ZrSO [Pnma, no. 62]
functional: HSE06+D3(BJ)
remark: doubtful
mean electron mass: 1.98 electron masses